With PBEsol, we obtain for orthorhombic RhNiCa2 [Immm, orthorhombic] a density of states within about 0.4 eV of the Fermi level of 0.533 states/eV per atom and a highest zone-centre vibration of the computed cell of 244.8 cm⁻¹.